Cu (Fm-3m, no. 225), Cu self-interstitial, Cu-Cu dumbbell on Cu's site, oriented about ⟨100⟩
functional: RPBE
remark: not checked against measurements
defect formation energy: 2.88 eV

a-Al2O3/a-InGa3Zn2O8 interface with a nearby oxygen vacancy, 0.4 Å into the amorphous Al2O3 from interface 2, at a site bonded to 2 Al + 1 Ga + 1 In, Fermi level at the VBM of amorphous InGa3Zn2O8, against O2 molecules
functional: HISS
remark: one site in one model; a nearby site is lower; a lower state of another sort isn't counted; not checked against measurements
formation energy of the defect with charge q = 0: 5.77 eV

NH2 adsorbate on Ni-terminated δ-Ni2Si(100) (lattice axes b < a < c)
functional: optB88-vdW//rev-vdW-DF2
remark: the same calculation in rev-vdW-DF2 missed its lab check
E_f (vs. NH3(g), H2(g)): -0.80 eV

a-HfO2/a-In3GaZn2O8 interface with a nearby oxygen vacancy, 2.8 Å into the amorphous In3GaZn2O8 from interface 2, at a site bonded to 3 In + 1 Zn, Fermi level at the VBM of amorphous In3GaZn2O8, against O2 molecules
functional: HISS
remark: one site in one model; not checked against measurements
formation energy of the defect with charge q = +1: 1.66 eV
formation energy of the defect with charge q = 0: 4.37 eV